Calculated properties

| Crystal | Space group | System | Functional | Remark | Result |
|---|---|---|---|---|---|
| the reaction RuCl4* + BH2* → RuCl3* + BH2Cl* on Ru(0001) | - | - | optB88-vdW//rev-vdW-DF2 | this method puts whole depositions too far uphill | energy change of the surface reaction, each species adsorbed on its own 0.39 eV |
| amorphous Si3N4 with 4.3 NH2 and 4.3 NH per nm² | - | etch step (*N)3Si(NH2) + HF(g) → (*N)2SiF(NH2) + *NH (HF breaking the Si-N back bond), at the Si that starts bonded to N at 1.72, N at 1.75, N at 1.77 and N at 1.77 Å, whose 1.77 Å bond breaks, 1.16 nm² cell | rev-vdW-DF2//r2SCAN+rVV10 | r2SCAN+rVV10 missed its lab check on barriers; a higher saddle may lie on the way; its edge-sharing tetrahedra may be unusually reactive; one patch of a glass that a learned potential made; one site of one small amorphous model; the saddle covers only a later part of the step; the saddle covers only part of the step; the surface is metastable, as it has a lower form | reverse barrier height 1.93 eV |
| GSF structure at u = ½ of 1/3[11̄00] on the (0001) plane of hcp Ru₀.₈₃₃Ir₀.₁₆₇ (random alloy) | - | unsegregated | DFT (r2SCAN) | rough | fault-normal expansion 0.11 Å |
| the reaction BH* → B* + H* on Mo(110) precovered with 23.2 B per nm² | - | 1.12 nm² cell | RPBE//rev-vdW-DF2 | - | activation barrier relative to the adsorbed reactant 0.13 eV; reverse E_a relative to isolated adsorbed products 0.55 eV; transition-state energy relative to that on the clean surface, both referenced to the gas phase -0.85 eV |
| hydroxylated (111) face of MgO with chlorine in place of 9.8 of the original 13.1 bridge-bonded OH groups per square nanometer | - | reaction OH(surface) + HCl(g) → Cl(surface) + H2O(g), periodic surface cell, 0.92 nm² in area | rev-vdW-DF2//r2SCAN+rVV10 | not checked against measurements; a rebuilt layer, which a real surface needn't reach; this coverage is unstable against its neighbours, or a lower structure was missed | mean ΔE_rxn from zero up to this coverage 0.34 eV; average reaction energy from 6.6 per nm² to this coverage 0.65 eV |
| dried a-SiO₂ with strained, exposed Si atoms and 1.4 free OH groups per nm² | - | C atom (in CO2; bonded to 2 O, and to O of the surface) of reacted CO2 (inserted into a surface Si-O bond), adsorbed at an areal density of 0.69/nm² | HSE06 ΔSCF on r2SCAN+rVV10 geometries | its lab check passed, but had no case like this; one small patch, and a learned potential made the glass; the surface is metastable, as it has a lower form; other products may be lower; less sure, as electrons probably drifted into a level that the hole pulls down | C 1s binding energy (referenced to the vacuum level of the adsorbate-free surface, calibrated to one measured line) 296.67 eV |
| aqueous [Cu(C2H3N)(H2O)3]⁺ | - | tetrahedral, singlet, ligand bound by 1 N; ligand, in any protonation state: acetonitrile | ωB97M-V/SMD//B3LYP-D4 with 12 explicit outer waters | - | total charge on the outer waters from IAO population analysis 0.23 e |
| gas-phase ion-pair formation e⁻ + Rh(C5Me5)(CO)2 → Rh(C5Me5)(CO)⁻ + CO⁺ + e⁻ | - | - | PBE0-D3(BJ)//ωB97X-D3(BJ) | not checked against measurements | thermochemical threshold E_th(0 K) 15.15 eV |
| O-vacancy defect in amorphous In₂O₃ | - | N = 180 atoms, sample 1 | HSE06 (relaxed in HSE06) + transition-state theory with r2SCAN prefactors | a learned potential made the glass; not checked against measurements; corrected for the glass's own relaxation; a lower path may be missing | E_a of defect diffusion in charge state +2, 100–400 °C 0.85 eV; log10 D_0 (cm²/s), q = +2, 100–400 °C -1.9 |
| first intermediate in the aqueous cleavage of the Sn-O bond of Sn(OH)3-OGa(OH)2(H2O) (a cluster model of an oxide of In, Ga, Zn or Sn, such as IGZO or ITO) by oxalic acid | - | 3 further explicit waters, etchant at 1 mol/L, a path on which the metal first binds the new group; at this point: with the bond whole and a new group other than water on the metal | B3LYP-D4/C-PCM | - | Sn–O_LG distance (LG: leaving group) 2.115 Å |
| Ga1 In1 O4 Zn1 | P2/m, #10 | interstitial H atom complexed with a native O interstitial, cation-ordered structure, total magnetic moment 1 μB for q = +2 and 0 μB for q = +1, metastable configuration at q = +1 | DFT (r2SCAN) | the pair isn't bound at some charges; one charge would lose its carrier to a band; such values missed their lab check | structural relaxation energy of the q = +1 state from the atomic positions of the q = +2 state 1.20 eV |
| monoclinic HfO2 | P21/c | Cr on Hf's site, charge +2, spin 1, about C1 symmetry, nucleus: Cr with 6 O at 1.65 to 2.18 Å, part of the defect and with the most spin | PBEsol on HSE06 geometries | transition-metal guests' couplings missed their lab check; a lower, rearranged state exists; not a gapped ground state in this method; the orbital term is left out, and may be large | Fermi contact hyperfine coupling of ⁵³Cr 14.1 MHz; ⁵³Cr dipolar hyperfine coupling A_dip (A∥ = A_iso + 2A_dip) 12.8 MHz |